Simulation summary

r2SCAN+rVV10 gives ZnEt2 adsorbed on chlorinated rutile TiO2(110), with 2.6 terminal Cl and 2.6 bridging Cl per nm² (intact molecule, surface coverage 0.87 nm^-2) (remark: at best metastable, as a reacted form is lower in r2SCAN+rVV10) a net QTAIM charge of the adsorbate of 0.14 e and a vacuum energy level shift on adsorption of -0.37 eV. r2SCAN+rVV10 predicts that SiMe3F adsorbed on bare Ir(111) (intact molecule, surface coverage 0.98 nm^-2) has a net QTAIM charge of the adsorbate of -0.02 e and a ΔWF on adsorption of -0.88 eV.